Calculated properties

compound, system, functional, remark, "bulk-to-segregation-site energy difference for the solute, substitutional in bulk NiAl as reference (negative = exothermic segregation) [eV]"
Zr at a Ni site of the [1-10] Σ9 (221) symmetric tilt grain boundary in NiAl with the CsCl structure, "on a Ni site at a distance of 2.8 Å from the grain boundary plane, 1 solute atom per 0.74 nm² of boundary", r2SCAN, "not checked against measurements; a lower, rearranged form isn't counted", -0.68